We ran vdW-DF-cx on Ba1 Ga2 H2 (P$\bar{3}$m1, no. 164) (-3% [0001] uniaxial strain) and found that its N(E) within ~0.2 eV of E$_F$ is 0.038 states/eV per atom, its strain-induced change in total energy is 2.611 meV atom⁻¹ and its uniaxial stress σ (positive in tension) is -1.651 GPa.

We ran PET-OMat-S (machine-learned potential) on Li2 Sn1 Te6 W1 (R3, no. 146) and found that its wavenumber of the lowest-lying optical phonon at the Brillouin zone centre (negative if imaginary) is 35.79 cm-1.

We ran DFT-PBEsol on hexagonal HfB$_2$ and found that its N(E) within ~0.2 eV of E$_F$ is 0.096 states/eV per atom, its G$_{Hill}$ is 258.3 GPa, its VRH-averaged elastic modulus E is 583.4 GPa, its C$_{11}$ is 624.8 GPa, its C$_{12}$ is 66.44 GPa and its C$_{13}$ is 126.0 GPa. As measured, it has a shear modulus of 228 GPa and a Young's modulus of 500 GPa (AlB2 type).

We ran DFT-PBE on O5 Ta2 (Pmmn, no. 59) (biaxially strained by -1.5% in the (001) plane) and found that its strain-induced change in total energy is 10.13 meV atom⁻¹ and its mean in-plane stress σ$_∥$ (positive = tensile) is -7.163 GPa.

We ran DFT-r2SCAN on ordered Hf$_{0.6}$Zr$_{0.4}$N (R$\bar{3}$m, no. 166) (+1% [1$\bar{1}$00] uniaxial strain) and found that its lattice parameter c is 39.36 Å, its crystal density is 11.11 g/cc, its average nearest-neighbour interatomic distance is 2.248 Å, its shortest Zr–neighbor distance in the first coordination shell is 2.313 Å, its distance from zirconium to the furthest atom in its first coordination sphere is 2.332 Å and its average transverse strain is -0.283 %.

When Hf1 S2 Se2 Sn1 (Pm, no. 6) is calculated with HSEsol (remark: doubtful: the gap is so narrow that the bands may be crossed or inverted), the theoretical E$_{gap}$ is 0.1 eV.

We ran PET-OMAD-S (machine-learned potential) on Si2GeSn (P3m1) and found that its wavenumber of the lowest-lying optical phonon at the Brillouin zone centre (negative if imaginary) is 48.13 cm-1.

When Zn2HfSnO6 (R3) (+2.4% biaxial strain in the (11-20) plane, other dimensions held) is calculated with SevenNet-0 (machine-learned potential), the strain-induced change in total energy is 14.09 meV atom⁻¹ and the mean in-plane stress σ$_∥$ (positive = tensile) is 6.574 GPa.

We ran PET-MAD-S 1.6+D3(BJ) (machine-learned potential) on La2 Pb1 S4 (I$\bar{4}$2d, no. 122) and found that its cell volume per atom is 24 Å³/atom.

When Cd1 K4 P2 (R$\bar{3}$m, no. 166) (-0.8% [11$\bar{2}$0] uniaxial strain) is calculated with DFT-PBEsol, the wavenumber of the lowest-lying optical phonon at the Brillouin zone centre (negative if imaginary) is 52.40 cm-1.

We ran DFT-PBEsol on hexagonal La$_2$O$_3$ (+1% [11$\bar{2}$0] uniaxial strain) and found that its strain-induced change in total energy is 0.434 meV atom⁻¹ and its uniaxial stress σ (positive in tension) is 0.931 GPa.

When I3 Pb1 Tl1 (Pm$\bar{3}$m, no. 221) is calculated with BLYP, the G$_{Hill}$ is 4.54 GPa, the VRH-averaged elastic modulus E is 12.16 GPa, the C$_{11}$ is 27.90 GPa, the C$_{12}$ is 4.85 GPa and the C$_{44}$ is 2.15 GPa.